Computed values

At the PBEsol level, Sr2MnO3 (space group Immm, #71) (ε_[010] = -0.5%, uniaxial) shows an atomic volume of 14.2 Å³ per atom.
According to HISS, CaAuAs (space group Amm2, #38) has an atomic volume of 22.8 Å³ per atom.